First-principles data

AlInGa6Sb6As2 (Imm2) / r2SCAN+rVV10 / formation energy referenced to the Amm2 phases of InGa3Sb3As and AlGa3Sb3As 1.145 meV per atom